Simulation summary

C1 Cr1 N2 Ti2 (P3m1, trigonal) was studied in DFT-PBE, where its enthalpy of formation equals -1.08 eV per atom.
A two-dimensional structure of Ca1 H4 O4 Zn1 (biaxial strain ε_∥ = -0.5%) was studied in rev-vdW-DF2, where its ionization potential equals 4.38 eV.
Within DFT-PBE, Ca2CdZnSe4 (P4/mmm) is found to have a G_VRH of 28.13 GPa, a modulus of elasticity (Hill average) of 71.64 GPa, an elastic tensor component C11 of 101.5 GPa, an elastic tensor component C12 of 26.87 GPa, an elastic tensor component C13 of 29.35 GPa and an elastic tensor component C33 of 99.37 GPa.
ordered Ga0.25Al0.75N (P-4m2, tetragonal) ((110)-plane biaxial strain: -3.6%) was studied in PBEsol+D3(BJ) (remark: without LO-TO splitting), where its highest-frequency Γ mode without LO–TO splitting equals 844 cm⁻¹.
Within r²SCAN+D3(BJ), ordered Hf0.75Zr0.25Se2 (C2/m, monoclinic) (P-3m1 configuration) is found to have a calculated E_g of 0.74 eV.
Within PBE+D3(BJ), ordered WS1.75Se0.25 (Pm, monoclinic) (+0.5% uniaxial deformation along [010]) is found to have a calculated smallest direct gap of 1.376 eV.
Au4 Ni3 (Cm, monoclinic) (FM ordering) was studied in WC, where its enthalpy of formation equals 0.12 eV per atom.
ordered PbSe0.5Te0.5 (P4/mmm, tetragonal) was studied in DFT-r2SCAN, where its lowest ω_opt(Γ) (< 0 if imaginary) equals -48.94 cm⁻¹.